First-principles data

* La2InFeO6 in R-3, #148: LDA (VWN) (remark: not the ground state) largest local magnetic moment (spin contribution) 3.901 μ_B
* Ti2Al2CN in Imm2, #44: HSE V/N 12.1 Å³ per atom
* CaCoMnGe2 in I-4m2, #119, +1% biaxial strain in the (001) plane: PBEsol+DMFT maximum PM-phase persistent d-shell moment 2.266 μ_B, largest instantaneous d-shell magnetic moment 2.797 μ_B
* RhNi3 in I4/mmm: PET-OMat-S (machine-learned potential) Voigt–Reuss–Hill shear modulus 91.08 GPa, Hill-averaged Young's modulus 237.2 GPa, elastic constant C11 270.3 GPa, elastic constant C12 164.6 GPa, elastic constant C13 162.6 GPa, elastic constant C33 278.1 GPa
* Lu2TeH4 in R-3m: HSE computed minimum vertical band gap 2.168 eV, hole effective mass (harmonic mean over directions) 0.139 m_0
* TiGaAs in P4/nmm, #129: HSE computed energy band gap 0.00 eV
* CsRbThPbS4 in P2/m, #10: MS0 computed energy band gap 2.35 eV
* Ag2Zn3 in R-3m, #166: vdW-DF-C09 density of states N(E) averaged over approximately EF ± 0.2 eV 0.206 states/eV per atom
* ordered WTaSi3.5Ge0.5 in I4mm, #107: optB88-vdW density of states N(E) averaged over approximately EF ± 0.4 eV 0.241 states/eV per atom
* Hf2Al in I4/mcm, #140, on the lattice of Hf2Si: GGA-PBEsol (remark: without LO-TO splitting) highest phonon wavenumber at q = 0 (without LO–TO splitting) 446 1/cm
* Ag2CuSbSe4 in I-42m: vdW-DF2 enthalpy of formation -0.09 eV atom⁻¹
* La4Hg3Zn in P4/mmm, at 8 GPa: HSE (remark: without LO-TO splitting) highest phonon wavenumber at q = 0 (without LO–TO splitting) 144 1/cm
* Hf2MoAg in Fm-3m, #225: r²SCAN compression modulus 155 GPa
* PtSeTe in C2/m, #12, +1.5% shear strain between [010] and [001]: r2SCAN+D3(BJ) (remark: without LO-TO splitting) highest phonon wavenumber at q = 0 (without LO–TO splitting) 214 1/cm
* CuMgAs in P63mc: PET-MAD-S 1.6 (machine-learned potential) lowest zone-center optical phonon frequency (negative if imaginary) 38.70 1/cm
* ordered ZnSiP0.5As1.5 in C2, #5: r2SCAN+D4 (remark: without LO-TO splitting) highest phonon wavenumber at q = 0 (without LO–TO splitting) 462 1/cm
* hafnium indium carbide (Hf2InC) in R3m, #160: r²SCAN V/N 17.6 Å³ per atom
* MnMoAl in P4/nmm: GGA-PBEsol compression modulus 200 GPa
* TlGeP in P3m1, #156, on the lattice of AlGeP: r²SCAN average nearest-neighbour interatomic distance 2.345 Å, average distance from the Tl site to its 4 nearest neighbors 2.446 Å
* MgInAlS4 in I-4, #82: r2SCAN+D4 V/N 23.7 Å³ per atom
* PdNiIn2 in P4/mmm, #123: MS2 density of states N(E) averaged over approximately EF ± 0.2 eV 0.371 states/eV per atom, Fermi velocity averaged over the Fermi surface 8.290 10⁵ m/s
* ordered Cd0.8Mg0.2S in I-4m2, #119: GGA-PBEsol elastic-constant Debye temperature TD 233.8 K
* Sc3Zr3Ru3CuPt2 in Imm2: PET-OMat-S (machine-learned potential) compression modulus 147 GPa
* InGa4BP6 in P3m1, #156: TASK conduction-band effective mass 0.20 m_0